formula	symmetry	system	functional	result
Ge2PtSe2Te2	C2/m	2D sheet, 1-layer-thick film	HSE06+D3	calculated band gap 1.4 eV
SnZrScC	P-6m2	neutral native tin interstitial (Sn_i), simulation box of 32 atoms	r2SCAN meta-GGA	density of states within about 0.4 eV of the Fermi level 0.338 states/eV per atom